{"compound": "LiAu2SbS4", "space_group": "I-4", "method": "DFT-r2SCAN", "remark": "doubtful: the gap is so narrow that the bands may be inverted", "average electron effective mass [mₑ]": 0.09}